Simulation summary

Compound  Space group  Case  Theory  Remark  Result
a C dangling bond (backed by three C, a C on a Si site of the top layer) with added CH3 near the interface of SiO2 on the polar faces of 4H-SiC (model 4)  -  1.1 Å into the 4H-SiC from interface 1, the Si face, (0001), of 4H-SiC against SiO2  r2SCAN  one site in one model; the site was built around H, so may be tight; a lower structure may be missing; its depth differs with its charge; not checked against measurements  binding energy (positive if bound) relative to a free CH₃ radical, charge 0 before and after 2.70 eV; binding energy (positive if bound) relative to a free CH3 radical (Fermi level at the VBM of 4H-SiC) 1.65 eV; binding energy (positive if bound) relative to a free CH3 radical (Fermi level at mid-gap of 4H-SiC) 2.70 eV; binding energy (positive if bound) relative to a free CH3 radical (Fermi level at the CBM of 4H-SiC) 2.70 eV
AlH₂Cl(ads) → AlHCl(ads) + H(ads) on Al-terminated D023-ZrAl₃(110)  -  -  rev-vdW-DF2  -  Al-H bond length in the transition state (breaking bond) 3.00 Å; magnitude of the imaginary vibrational wavenumber at the saddle point, slab kept rigid 273 cm^-1; net atomic Bader charges summed over the adsorbate in the transition state -1.38 e; ZPE correction to the forward barrier -0.06 eV
4H-polytype SiC(000-1) with a single H on each top C atom, after it has adsorbed 6.1 HF per nm²  -  periodic surface cell, 0.98 nm² in area  r²SCAN+rVV10  a rebuilt layer, which a real surface needn't reach; from a provisional projection; on the hexagonally stacked one of this polytype's two terraces  arithmetic mean of the F-Si ICOHP over added F atoms bonded to 1 Si -8.99 eV; avg. F-Si bond order from ICOBI, added F on 1 Si 0.68
amorphous gallium-zinc oxide (5:1 Ga:Zn)  -  Ga atom (bonded to 5 O; 2.51 Å from the defect) at interstitial H (charge -1; as a hydroxyl; nearest metals Zn at 2.5 Å, Ga at 2.5 Å, Zn at 2.6 Å, Ga at 2.8 Å and Ga at 3.0 Å)  HSE06 on r²SCAN geometries  such values missed their lab check; a learned potential made the glass; metals trap two of the electrons  NQCC C_Q for Ga-71 25.1 MHz
reaction Ru(cymene)(chd)(g) + 5 CH3CH2OH(g) → Ru(s) + 5 CH3CHO(g) + 8 C2H4(g)  -  chd: 1,3-cyclohexadiene, cymene: p-cymene  r²SCAN+rVV10//rev-vdW-DF2  this method missed its lab check, putting depositions too far uphill  reaction energy without zero-point or thermal corrections 8.20 eV; Δ_rG at 200 °C, p_i = 1 bar for every gas 1.40 eV; Δ_rG at 300 °C, p_i = 1 bar for every gas 0.18 eV; Δ_rG at 400 °C, p_i = 1 bar for every gas -1.03 eV
Mo-doped MgZnO₂ (Pmc2₁) with 3.12% of the Mg sites replaced by Mo (6.6×10²⁰ cm⁻³)  -  ordered alloy, periodic array of neutral dopants, at the undoped r2SCAN lattice, site symmetry 1, no spin-orbit coupling  TASK on r²SCAN geometries  not checked against measurements; another form is close in energy, and other methods may prefer it; dopant states pin the Fermi level, so the carrier count is an estimate  shift of the valence band maximum on doping, referenced to the host atomic cores -0.019 eV; remaining spectral weight at the top of the valence band 94 %; Mo-projected weight of the valence-band edge 0.1 %; valence band edge spin splitting (minority minus majority) 0.009 eV; dopant-induced CB edge shift (host-core reference) -0.028 eV; retained spectral weight at the conduction band minimum (CBM) 82 %
gaseous Cu(nacnac)(NCMe)  -  name: (acetonitrile)(N,N'-dimethyl-2,4-pentanediiminato)copper  ωB97X-D3(BJ)  -  zero-point energy 6.614 eV
α-quartz SiO₂(0001) surface at a geminal hydroxyl coverage of 9.7 nm⁻²  -  C atom (in C12H33N4Zr; bonded to 3 H and C; C-C 1.52 Å; one of 3 alike) of reacted Zr(NEtMe)4 (turned into C12H33N4Zr (with H from the slab, on O)), adsorbed at a surface density of 0.70 × 10¹⁴ per cm²  r²SCAN ΔSCF on r²SCAN+rVV10 geometries  not checked against measurements; other products may be lower  C 1s binding energy shift vs. C bonded to 3 H and C in gas-phase TEMAZ -0.05 eV
bare (001) surface of monoclinic HfO₂  -  C atom (bonded to 3 H and Si; one of 3 alike) of intact adsorbed SiMe3(NMe2), adsorbed at a surface density of 0.95 × 10¹⁴ per cm²  r²SCAN on r²SCAN+rVV10 geometries  the surface is metastable, as it has a lower form; a bond of the surface opens  atoms-in-molecules (AIM) charge on C in the ground state -0.67 e; Bader charge on C in the core-hole state, including the charge of the hole -1.43 e; increase in the adsorbate's Bader electron population with the core hole (an overestimate of the charge transfer) 0.11; spread of the C 1s initial-state shifts across like atoms (highest minus lowest) 0.16 eV
pentatitanium trisilicide  P6₃/mcm  Be incorporated on the Si sublattice (BeSi)  RPBE on r²SCAN geometries  not checked against measurements  solution energy of Be relative to bulk Be and bulk Si 1.84 eV
perovskite SrZrO3 with 1 Y for Zr and 1 Ta for Zr in 8 formula units  -  lowest arrangement found, stress-free, space group P-1, pseudocubic axes a ≤ b ≤ c, single domain at 0 K and fixed strain  r²SCAN+rVV10 with PBEsol's Born charges and ε∞  not checked against measurements  dielectric constant along a between fields of ±1 MV/cm 44.2; field-induced polarization along a at 1 MV/cm 3.82 μC cm⁻²; a-axis stored energy density U at 1 MV/cm 1.90 J/cm³
Si₂H₆* dissociation to 2 SiH₃* on the Mo(110) surface covered with 1.7 (CH₃)₃CN per nm²  -  slab area 1.75 × 10⁻¹⁴ cm² per cell  harmonic transition-state theory on optB88-vdW//rev-vdW-DF2  the same calculation in rev-vdW-DF2 missed its lab check on clean surfaces' barriers; an adsorbed state may be short-lived; the path may rise further; only an estimate, as no saddle converged; further bonds break past the saddle  log₁₀(k_−1/s⁻¹), reverse step, per site with θ = 1 for each reacting adsorbate, T = 300 °C -24.9
copper  Fm-3m  Mg randomly substituted for Cu, 5.8 defects per 100 lattice sites  PBEsol  -  shortest Mg–Mg distance 2.73 Å; d_min(Mg–Cu) 2.49 Å; shortest Cu–Cu distance 2.43 Å
ordered Hf₀.₅Zr₀.₅O₂  Pc  Sr–vacancy defect pair (SrHf–VO), polar orthorhombic phase, Hf and Zr in alternate (001) planes, charge +1, spin 1/2, on the O site with 2 Hf and 1 Zr at a mean 2.11 Å, about C1 symmetry, nucleus: Zr with 7 O at 2.06 to 2.29 Å, 2.09 Å from the atom with the most spin  DD-PBE0 on HSE06 geometries  this charge is never the stable one  quadrupolar coupling constant of ⁹¹Zr 28.5 MHz; net spin within the atom's Voronoi cell -0.014 electrons
homogeneous gas-phase protolytic reaction between SnCl₂I₂ and HI producing SnClI₃ and HCl  -  -  transition-state theory with Eckart tunneling on ωB97M-V//ωB97X-D3(BJ)  this method missed its lab check on rates  high-pressure-limit log₁₀(reaction efficiency per collision) at 100 °C -15.7; high-pressure-limit log₁₀(reaction efficiency per collision) at 200 °C -13.3; high-pressure-limit log₁₀(reaction efficiency per collision) at 300 °C -11.7; high-pressure-limit log₁₀(reaction efficiency per collision) at 400 °C -10.6
surface reaction SiH₂Cl₂_ad → SiH₂Cl_ad + Cl_ad on Si-terminated WSi₂(112) (tetragonal phase) in the presence of 12.9 coadsorbed O per nm²  -  slab area 1.24 × 10⁻¹⁴ cm² per cell  harmonic transition-state theory on RPBE//rev-vdW-DF2  the barrier may be too high, as the path starts above the reactants' lowest state; the surface itself rearranges; the layer rearranges into a higher form than its reference, and a lower one may exist; may include a further rebuilding of the surface  log10 of the reactive sticking probability at 300 °C, assuming no blocking by the layer -31.2
step Ir(1,5-COD)(Cp)* ⟶ Ir(cyclo[CCH₂CH₂CHCHCH₂CH₂CH])(Cp)* + H* on the (100) surface of Ir  -  cod: 1,5-cyclooctadiene  RPBE//rev-vdW-DF2  -  E_a from the adsorbed reactant 1.08 eV; E_TS relative to the gas-phase reactant 1.02 eV
TS-1 of the aqueous Mo–N bond cleavage of MoO₂(OH)–NHMoO₂OH (cluster representing an oxidised MoN_x surface) by HF  -  3 further explicit waters, etchant at 1 mol/L, a path on which the metal first binds the new group; at this point: Mo-F forms and H transfer  ωB97M-V/SMD//B3LYP-D4  -  WBI(Mo–N_leaving) 0.54; central Mo atomic charge (IAO) 1.83 e; leaving-nitrogen IAO charge -0.95 e
(110) NiF₂ surface  -  reaction Ni(hfac)2* → Ni vacancy + Ni(hfac)2(g) at a top Ni atom (originally bonded to 5 F), periodic surface cell, 1.20 nm² in area  RPBE//r²SCAN+rVV10  not checked against measurements; a structure isn't fully relaxed; another spin state is close in energy; crowded by its periodic images  desorption energy of the volatile etch product -1.57 eV
boron nitride  F-43m  Cr interstitial (Crᵢ), neutral defects at 1e20 cm⁻³  r²SCAN + T-matrix and Boltzmann transport  this method missed its lab check; may not be converged in the phonon mesh; rough, as an atom is too loosely held to be harmonic  lattice thermal conductivity κ_L at 300 K with the defect modeled as a massless force-constant perturbation 162 W/mK
rhombohedral perovskite lanthanum aluminium oxide  -  Cr incorporated on the Al sublattice (CrAl), net magnetization 2 μB (q = +1), 3 μB (q = 0)  r2SCAN  such values missed their lab check  reorganisation energy λ for q = +1, starting at the q = 0 equilibrium geometry 0.83 eV; Huang–Rhys factor S for relaxation in charge state +1 from the geometry of charge state 0 16; effective phonon energy at charge +1, +1/0 configuration coordinate 42 meV; reorganisation energy λ for q = 0, starting at the q = +1 equilibrium geometry 0.90 eV; Huang–Rhys factor S for relaxation in charge state 0 from the geometry of charge state +1 17; effective phonon energy at charge 0, +1/0 configuration coordinate 43 meV
amorphous In-Ga-Zn oxide (In:Ga:Zn = 3:1:2)  -  O atom (neighbours Ga at 1.88 Å (which has 5 O), Zn at 2.07 Å (5 O), In at 2.08 Å (5 O), Zn at 2.27 Å (5 O); 3.16 Å from the defect) at an O vacancy (charge +2; the missing O was bonded to 3 In; nearest metals In at 2.5 Å, In at 2.6 Å, In at 3.0 Å, Zn at 3.2 Å and Zn at 3.4 Å), 1 eV broadening, energy scale calibrated to ZnO's measured peak  r²SCAN with a full core hole  not checked against measurements; a learned potential made the glass  O K-edge XAS peak cross-section (1st of 3 peaks) 1.16 Mb; σ_peak (O K-edge, 2nd of 3 peaks) 0.70 Mb; O K-edge XANES peak cross-section (peak 3 of 3) 0.51 Mb
polar orthorhombic HfO₂ (space group 29) with cation-site Pr at 12.5% and compensating O vacancies on 3.12% of the O sublattice  -  σ = 0, Hf₂₈Pr₄O₆₂ SQS (one configuration), lowest path found for P reversal of 32 f.u., no constraint on the path  r2SCAN  not checked against measurements; the polar phase is strongly distorted  energy barrier to polarisation reversal, ΔE_b 61.3 meV per formula unit
cubic Y2O3  Ia-3  vacancy of Y, on the Y site with 6 O neighbours at a mean 2.28 Å, net spin 0 μB at charge -1 and 1 μB at charge -2, in a metastable form at charge -2  HSE06  one charge is never the lowest (negative U); a lower electronic state was found; one vibration describes it poorly; from an extrapolated curve; such values missed their lab check  Huang–Rhys factor S for relaxation in charge state -2 from the geometry of charge state -1 110
bare GaAs (110) substrate  -  N atom (bonded to H and 2 Si, and to Ga of the surface) of intact adsorbed SiMe3(NHSiMe3), adsorbed at a surface density of 0.74 × 10¹⁴ per cm²  r²SCAN on r²SCAN+rVV10 geometries  -  atoms-in-molecules (AIM) charge on N in the ground state -1.90 e; Bader charge on N in the core-hole state, including the charge of the hole -1.57 e; increase in the adsorbate's Bader electron population with the core hole (an overestimate of the charge transfer) 0.25
GaN(0001), with three Cl for every four top Ga atoms  -  one impact of a neutral 25 eV Ar atom, incident along the normal, aimed at a point 0.1 Å from the middle of the widest gap between the top atoms, on a line that passes 0.89 Å from Ga 0.1 Å below the top and 0.96 Å from N 0.7 Å below the top, slab at 0 K, depths below the host's highest atom, negative above it  r²SCAN molecular dynamics  one trajectory, not a mean  projectile KE after 1.2 fs 25.03 eV; projectile KE after 7.1 fs 24.92 eV; projectile KE after 13 fs 24.20 eV; projectile KE after 19.1 fs 22.12 eV; projectile KE after 25.6 fs 19.24 eV; projectile KE after 32.5 fs 16.53 eV
amorphous mixed oxide of indium, gallium and zinc in the atomic proportions 1:1:2  -  O atom (neighbours Ga at 1.88 Å (which has 4 O), Zn at 2.06 Å (4 O), In at 2.15 Å (6 O), In at 2.44 Å (6 O)), quenched sample no. 5, free of defects, convolved with a 1 eV broadening function, energies calibrated on the observed peak of ZnO  r²SCAN with half a core hole  such values missed their lab check; a learned potential made the glass  oxygen K-edge XAS onset (0.25 Mb cross-section threshold) 532.11 eV; O K-edge XAS centroid (528–548 eV) 538.46 eV; O K-edge NEXAFS peak position (1st of 3) 534.3 eV; energy of the 2nd of 3 maxima in the oxygen K-edge X-ray absorption spectrum 537.8 eV; O K-edge XANES peak position (peak 3 of 3) 543.1 eV
macedonite (lead(II) titanate)  -  Mn incorporated on the Pb sublattice (MnPb)  HSE06  -  nearest-neighbor Mn-O distance (charge state +1) 1.86 Å; manganese displacement from the lattice site in the +1 charge state 1.19 Å; nearest-neighbor Mn-O distance (charge state 0) 2.14 Å; manganese displacement from the lattice site in the 0 charge state 0.54 Å; nearest-neighbor Mn-O distance (charge state -1) 2.11 Å; manganese displacement from the lattice site in the -1 charge state 0.60 Å
TiN(100) with each replaced N exchanged for 3 F, 2.8 per nm², starting from the bare surface  -  recoil ejection of F from the surface, single trajectory, F bonded to 4 Ti atoms of the slab and 2.13 Å lower than the highest atom, given 7.93 eV of kinetic energy along the outward normal, 0.71 nm² supercell, T = 0 K  r²SCAN molecular dynamics  the fragment may still share charge with the slab where its flight was stopped  upward displacement of the F atom at 54.36 fs 3.58 Å; upward displacement of the F atom at 65.52 fs 4.07 Å
aqueous SiF₃-OSiH₃ + NH₃ reaction (Si–O cleavage, SiO₂ cluster model)  -  3 added explicit waters, c(etchant) = 1 mol/L, along the associative path  LC-ωPBE-D3(BJ)/SMD//B3LYP-D4  this method missed its lab check; the change with temperature is unreliable; another of the molecules may react from a side branch more easily  per-bond log10 TST rate (rate in s⁻¹) for 1 M etchant at T = 80 °C 6.0
CH₂CCHC on Al/Ru-terminated RuAl(110)  -  -  rev-vdW-DF2  this method missed its lab check  formation energy ΔE_f with respect to gaseous CH₄ and H₂ 4.26 eV
ZrO₂:La,V (3.12 and 3.12 cat%, respectively) in the monoclinic P21/c phase  -  zero external stress, random alloy modelled by one Zr₃₀LaVO₆₄ SQS  LDA  -  mean static relative permittivity at constant strain 21.4; ε_min^S (static, smallest principal value) 17.1; intermediate principal static dielectric constant (strain-clamped) 22.7; greatest principal value of the static relative permittivity tensor at zero strain change 24.5